Compound & Space group & Theory & Computed band gap [eV] \\
\hline
YGaAlN$_{3}$ & Cm & optB88-vdW & 2.45 \\